## TiSi$_4$C$_5$ (I$\bar{4}$m2)
PBEsol results
B$_0$: 208 GPa

## AgNi4Sn (F-43m)
r2SCAN results
B$_0$: 163 GPa

## GaSrCsCl$_6$ (P312)
MACE-MPA-0+D3(BJ) (machine-learned potential) results
B$_0$: 15 GPa

## VLu$_2$AsO$_8$ (I$\bar{4}$m2)
SevenNet-l3i5 (machine-learned potential) results
B$_0$: 136 GPa

## MoNb$_2$Ta (Immm)
PBEsol results
B$_0$: 212 GPa

## Ca$_2$LiSbO (P4/mmm)
PBEsol results
B$_0$: 61 GPa

## VTiC (Cm)
PET-OMAD-S (machine-learned potential) results
B$_0$: 206 GPa

## Hf3ZrC4 (Pmmm)
PET-OMAD-S (machine-learned potential) results
B$_0$: 223 GPa

## Sc4InN2S (P-6m2)
PBEsol results
B$_0$: 124 GPa

## Zn2SnTe3Se (Cm)
PBEsol results
B$_0$: 36 GPa

## SrAuZn2Ge (I4mm)
PBEsol results
B$_0$: 74 GPa

## Zn$_3$Mg$_3$S$_4$Te$_2$ (P3m1)
MACE-MPA-0 (machine-learned potential) results
B$_0$: 43 GPa

## AlNbSc$_2$C (P4/mmm)
MACE-MPA-0 (machine-learned potential) results
B$_0$: 105 GPa

## InZrF5 (Imm2)
PBEsol results
B$_0$: 24 GPa

## Sr2TlInBrCl5 (P1)
PBEsol results
B$_0$: 20 GPa

## AlGaBP$_3$ (Imm2)
PBEsol+D3(BJ)-ATM results
B$_0$: 109 GPa